First-principles data

crystal & case & method & remark & ⁷¹Ga C_Q [MHz] & ηQ \\
\hline
InGaZnO4 with an amorphous structure & Ga atom (neighbours O at 1.84, 1.85 and 1.87 Å; H at 1.69 Å; nearest metal Ga at 2.97 Å; 1.69 Å from the defect) at interstitial H (charge -1; as H on metal; nearest metals Ga at 1.7 Å, Zn at 1.7 Å, Ga at 3.0 Å, In at 3.3 Å and Ga at 3.4 Å) & HSE06 on r²SCAN geometries & such values missed their lab check; a learned potential made the glass; the structure isn't a minimum in HSE06; usually not the lowest form at this charge & 11.9 & 0.31 \\